Calculated properties

At the HSE06 level, a substitutional Mn atom (Mn_Si) in diamond cubic Si (charge -1, spin 2, about Cs symmetry, nucleus: Si with 4 Si at 2.33 to 2.36 Å, 3.94 Å from the atom with the most spin) (remark: may be spin-contaminated; the isotropic part lacks core polarization) shows a ²⁹Si isotropic hyperfine coupling constant of -5.88 MHz and a ²⁹Si anisotropic HFCC A_aniso (A∥ = A_iso + 2A_aniso) of -0.59 MHz.